Computed values

1. ScMg$_2$Au$_4$Al (R$\bar{3}$m): r²SCAN reflectance at 450 nm 66 %, reflectance at 550 nm 69 %, reflectance at 633 nm 69 %, reflectance at 650 nm 70 %